Mo thermal ALD on Mo(321) (precursor: Mo(allyl)Cp(CO)2, reactant: CH3OH), doses: 10 Pa for 2 s then 100 Pa for 10 s, with 5 s purges by a mean-field microkinetic model on r2SCAN+rVV10//rev-vdW-DF2 (worse than guessing on published processes) (remark: this model missed its lab check; every site acts as a step edge in the model; the precursor already loosens a ligand as it lands; the model has no sink for the precursor's carbon, so any that stays limits growth; saturation is unsure, as dense layers rebuild the surface; no growth of Mo, with solid C favoured; that may be false, as this functional puts deposition too far uphill; not yet steady) -> net GPC (Mo, 200 °C) 0.00 atoms/nm²